BiNiO₃ (space group R3, rhombohedral) was studied in r2SCAN+U and HSE06, where its position of the strongest infrared absorption band equals 406 cm⁻¹, its highest infrared intensity among the vibrational modes equals 809 km/mol, its sum of infrared (IR) band intensities equals 3792 km/mol and its ωLO,max equals 567 cm⁻¹. Within r2SCAN+U and HSE06, Mo₃Ni₂O₈ (space group P6₃mc, hexagonal) is found to have a position of the strongest infrared absorption band of 486 cm⁻¹, a highest infrared intensity among the vibrational modes of 2038 km/mol, a sum of infrared (IR) band intensities of 8786 km/mol and an ωLO,max of 838 cm⁻¹. Within r2SCAN, MgO₃Pd (space group R3c, rhombohedral) is found to have a position of the strongest infrared absorption band of 599 cm⁻¹, a highest infrared intensity among the vibrational modes of 1024 km/mol, a sum of infrared (IR) band intensities of 3148 km/mol and an ωLO,max of 654 cm⁻¹. Within r2SCAN+rVV10 and r2SCAN, Sr3CaSe4 (space group Cmmm) is found to have a position of the strongest infrared absorption band of 153 cm⁻¹, a highest infrared intensity among the vibrational modes of 482 km/mol, a sum of infrared (IR) band intensities of 1768 km/mol and an ωLO,max of 230 cm⁻¹. wollastonite-type CaGeO₃ was studied in r2SCAN, where its position of the strongest infrared absorption band equals 771 cm⁻¹, its highest infrared intensity among the vibrational modes equals 431 km/mol, its sum of infrared (IR) band intensities equals 2897 km/mol and its ωLO,max equals 957 cm⁻¹. Np(P2S6)2 (space group I41/a) was studied in r2SCAN and PBEsol+U, where its position of the strongest infrared absorption band equals 546 cm⁻¹, its highest infrared intensity among the vibrational modes equals 2129 km/mol, its sum of infrared (IR) band intensities equals 7764 km/mol and its ωLO,max equals 626 cm⁻¹. Within r2SCAN+rVV10 and r2SCAN, Ba2InSbTe5 (space group Pnma) is found to have a position of the strongest infrared absorption band of 39 cm⁻¹, a highest infrared intensity among the vibrational modes of 539 km/mol, a sum of infrared (IR) band intensities of 2038 km/mol and an ωLO,max of 188 cm⁻¹. InSb₃Se₆ (space group P2₁/m, monoclinic) was studied in r2SCAN+rVV10 and r2SCAN, where its position of the strongest infrared absorption band equals 76 cm⁻¹, its highest infrared intensity among the vibrational modes equals 622 km/mol, its sum of infrared (IR) band intensities equals 3226 km/mol and its ωLO,max equals 229 cm⁻¹. K₂Li₁₄O₁₄Zr₃ (space group Immm, orthorhombic) was studied in r2SCAN, where its position of the strongest infrared absorption band equals 517 cm⁻¹, its highest infrared intensity among the vibrational modes equals 4236 km/mol, its sum of infrared (IR) band intensities equals 20224 km/mol and its ωLO,max equals 760 cm⁻¹. Within r2SCAN+rVV10 and r2SCAN, Au₃CuTe₂ (space group R-3m, rhombohedral) is found to have a position of the strongest infrared absorption band of 121 cm⁻¹, a highest infrared intensity among the vibrational modes of 40.9 km/mol, a sum of infrared (IR) band intensities of 119 km/mol and an ωLO,max of 213 cm⁻¹. AgLaSe₄Sr₂ (space group P2/m, monoclinic) was studied in r2SCAN+rVV10 and r2SCAN, where its position of the strongest infrared absorption band equals 138 cm⁻¹, its highest infrared intensity among the vibrational modes equals 346 km/mol, its sum of infrared (IR) band intensities equals 1835 km/mol and its ωLO,max equals 211 cm⁻¹. Within r2SCAN+rVV10 and r2SCAN, rock-salt HRb is found to have a position of the strongest infrared absorption band of 469 cm⁻¹, a highest infrared intensity among the vibrational modes of 3048 km/mol, a sum of infrared (IR) band intensities of 3048 km/mol and an ωLO,max of 766 cm⁻¹. Within r2SCAN+rVV10 and r2SCAN, CdCsErTe₃ (space group Cmcm, orthorhombic) is found to have a position of the strongest infrared absorption band of 96 cm⁻¹, a highest infrared intensity among the vibrational modes of 246 km/mol, a sum of infrared (IR) band intensities of 710 km/mol and an ωLO,max of 176 cm⁻¹. Within r2SCAN+rVV10 and r2SCAN, FRhSe (space group C2/m, monoclinic) is found to have a position of the strongest infrared absorption band of 330 cm⁻¹, a highest infrared intensity among the vibrational modes of 324 km/mol, a sum of infrared (IR) band intensities of 884 km/mol and an ωLO,max of 407 cm⁻¹. C4H14Cl2NO8Sm (space group P21) was studied in r2SCAN+rVV10 and r2SCAN, where its position of the strongest infrared absorption band equals 3548 cm⁻¹, its highest infrared intensity among the vibrational modes equals 2440 km/mol, its sum of infrared (IR) band intensities equals 23008 km/mol and its ωLO,max equals 3597 cm⁻¹. Within r2SCAN+rVV10 and r2SCAN, Al₂Se₄Te (space group I4/m, tetragonal) is found to have a position of the strongest infrared absorption band of 341 cm⁻¹, a highest infrared intensity among the vibrational modes of 1306 km/mol, a sum of infrared (IR) band intensities of 3089 km/mol and an ωLO,max of 402 cm⁻¹.